Simulation summary

antipolar o-ZrO2 (Pbca) with 6.25% Gd cation substitution compensated by 1.56% vacancies on the O sublattice (clamped to the polar phase's (111) plane at -3% biaxial strain, in its own lowest orientation, one quasi-random Zr30Gd2O63 cell) was studied in HSE06 on r2SCAN+rVV10 geometries (remark: not checked against measurements; 4f levels left out), where its theoretical bandgap energy (counting any defect levels) equals 5.18 eV. rutile TiO2 with 1 Y for Ti and 1 Cl for O in 8 formula units (lowest arrangement found, stress-free, space group Cm) was studied in HSE06 on r2SCAN+rVV10 geometries (remark: not checked against measurements; its symmetry isn't settled), where its theoretical bandgap energy equals 3.76 eV. Within HSE06 on r2SCAN+rVV10 geometries, a rutile TiO2 supercell (8 formula units) with 1 Al and 1 Ta substituting for Ti atoms (lowest arrangement found, (110) film at -2% biaxial strain, space group Cm) (remark: not checked against measurements; for one orientation of the dopants) is found to have a theoretical bandgap energy of 3.62 eV. monoclinic (P21/c) Hf0.5Zr0.5O2 with Er on 18.8% of the cation sites and compensating vacancies on 4.69% of the O sites (stress-free, one quasi-random Hf13Zr13Er6O61 cell) was studied in r2SCAN+rVV10 (remark: not checked against measurements; 4f levels left out), where its theoretical bandgap energy (counting any defect levels) equals 4.07 eV. Within HSE06 on r2SCAN+rVV10 geometries, a bilayer of α-In2Se3-type In2S3 (fourfold side down) in AbBcA BaAcB stacking (sites lettered from the bottom, anions in capitals) (remark: not checked against measurements; a layer's own planes slip at some shifts, so it may keep its form only by symmetry) is found to have a theoretical bandgap energy of 0.39 eV. Within HSE06 on r2SCAN+rVV10 geometries, yttrium-doped wurtzite Al0.67Sc0.33N (16.7% of cation sites) ((0001) film at +1% biaxial strain, one quasi-random Al24Sc16Y8N48 cell) (remark: this method missed its lab check) is found to have a theoretical bandgap energy (counting any defect levels) of 3.70 eV. Within LDA, planar-constrained hexagonal h-Al0.83Sc0.17N with 16.7% of the cations replaced by Gd (stress-free, one quasi-random Al32Sc8Gd8N48 cell) (remark: the same calculation in HSE06 missed its lab check; 4f levels left out) is found to have a theoretical bandgap energy (counting any defect levels) of 1.23 eV. Within HSE06 on r2SCAN+rVV10 geometries, Ga-doped rutile TiO2 (3 Ga on Ti sites and 1 on interstitial sites per 12 f.u.) (lowest arrangement found, stress-free, space group P1) (remark: not checked against measurements; the rutile cell can't hold a distortion that may lower it) is found to have a theoretical bandgap energy of 3.75 eV. the 180° domain wall on (010) in polar orthorhombic (Pca21) Hf0.5Zr0.5O2 (with the tetragonal pattern kept and the polar layers shifted by half a cell, cations ordered in planes that alternate along c, at -2% biaxial strain across the polar axis) was studied in HSE06 on r2SCAN+rVV10 geometries (remark: not checked against measurements), where its theoretical bandgap energy (of a single domain, on the supercell's k-mesh) equals 5.64 eV, its theoretical bandgap energy (with the walls, on the supercell's k-mesh) equals 5.57 eV, its valence-band offset relative to a single domain equals 0.08 eV and its conduction band edge relative to a single domain's equals 0.01 eV. yttrium-doped tetragonal Hf0.5Zr0.5O2 (space group P42/nmc) with Y on 6.25% of its cation sites and compensating vacancies on 1.56% of its O sites (clamped to the polar phase's (111) plane at -1% biaxial strain, in its own lowest orientation, one quasi-random Hf15Zr15Y2O63 cell) was studied in PBEsol (remark: not checked against measurements), where its theoretical bandgap energy (counting any defect levels) equals 4.12 eV. Gd,Ta-codoped polar orthorhombic Hf0.5Zr0.5O2 (Pca2₁) with 3.12% Gd and 3.12% Ta on the cation sites (stress-free, one quasi-random Hf15Zr15GdTaO64 cell) was studied in HSE06 (remark: not checked against measurements; 4f levels left out), where its theoretical bandgap energy (counting any defect levels) equals 5.39 eV. Within r2SCAN, wurtzite-type AlN containing Zr at 6.25% of cation sites and charge-balancing cation vacancies at 2.08% of cation sites ((0001) film at -2% biaxial strain, one quasi-random Al44Zr3N48 cell) (remark: the same calculation in HSE06 missed its lab check) is found to have a theoretical bandgap energy (counting any defect levels) of 2.86 eV. Within HSE06 on r2SCAN+rVV10 geometries, Pca2₁ Hf0.5Zr0.5O2 with 6.25% Al on cation sites, compensated by vacancies on 1.56% of O sites (clamped to the polar phase's (111) plane at +3% biaxial strain, in its own lowest orientation, one quasi-random Hf15Zr15Al2O63 cell) (remark: not checked against measurements; the best-oriented polar phase is strongly distorted) is found to have a theoretical bandgap energy (counting any defect levels) of 5.18 eV. a 3-layer stack of WSi2N4 in AbBcBbA CaAbAaC AbBcBbA stacking (sites lettered from the bottom, anions in capitals) was studied in LDA (remark: not checked against measurements), where its theoretical bandgap energy equals 1.90 eV. Within PBEsol, perovskite LaAlO3 ((001) film at +1% biaxial strain, space group Imma) (remark: not checked against measurements) is found to have a theoretical bandgap energy of 3.62 eV. rutile TiO2 with 1 N for O and 1 interstitial H in 16 formula units (lowest arrangement found, stress-free, space group Cm) was studied in DD-PBE0 on r2SCAN+rVV10 geometries (remark: not checked against measurements; the rutile cell can't hold a distortion that may lower it), where its theoretical bandgap energy equals 3.08 eV. Within LDA, Mg/Ti co-substituted wurtzite Al0.67Sc0.33N with cation-site fractions of 2.08% Mg and 2.08% Ti (stress-free, one quasi-random Al30Sc16TiMgN48 cell) (remark: the same calculation in HSE06 missed its lab check) is found to have a theoretical bandgap energy (counting any defect levels) of 2.87 eV. Within HSE06 on r2SCAN+rVV10 geometries, wurtzite AlN with Lu on 16.7% of the cation sites ((0001) film at -1% biaxial strain, one quasi-random Al40Lu8N48 cell, uniform polarization reversal through the layered hexagonal structure) is found to have a theoretical bandgap energy (at the transition state) of 3.40 eV. Within HSE06 on r2SCAN+rVV10 geometries, wurtzite Al0.67Sc0.33N with Gd on 12.5% of the cation sites (stress-free, one quasi-random Al26Sc16Gd6N48 cell, lowest unconstrained path found for polarization reversal in 48 formula units) (remark: 4f levels left out) is found to have a theoretical bandgap energy (at the transition state) of 3.33 eV. Within HSE06 on r2SCAN+rVV10 geometries, O-deficient, N-doped monoclinic HfO2 (P21/c), 3.12% of anion sites holding N and 1.56% of O sites empty for charge neutrality (stress-free, Hf32O61N2 cell) (remark: not checked against measurements) is found to have a theoretical bandgap energy (counting any defect levels) of 5.04 eV. Within LDA, Mg/Si co-substituted wurtzite AlN with cation-site fractions of 16.7% Mg and 16.7% Si ((0001) film at -2% biaxial strain, one quasi-random Al32Mg8Si8N48 cell) (remark: the same calculation in HSE06 missed its lab check) is found to have a theoretical bandgap energy (counting any defect levels) of 3.16 eV. Within r2SCAN, planar-constrained hexagonal h-Al0.67Sc0.33N with 16.7% of the cations replaced by Ga (clamped to the wurtzite phase's (0001) plane at +1% biaxial strain, one quasi-random Al24Sc16Ga8N48 cell) (remark: the same calculation in HSE06 missed its lab check) is found to have a theoretical bandgap energy (counting any defect levels) of 1.94 eV. polar orthorhombic (Pca21) Hf0.5Zr0.5O2 ((001) film at -3% biaxial strain, one quasi-random Hf16Zr16O64 cell, uniform polarization reversal with the polar and spacer layers swapping roles) was studied in HSE06 on r2SCAN+rVV10 geometries, where its theoretical bandgap energy (at the transition state) equals 5.94 eV. Within HSE06 on r2SCAN+rVV10 geometries, anion-substituted WZ Al0.75Sc0.25N ([P] = 8.33% of anions) (stress-free, one quasi-random Al36Sc12P4N44 cell, lowest unconstrained path found for polarization reversal in 48 formula units) is found to have a theoretical bandgap energy (at the transition state) of 2.76 eV.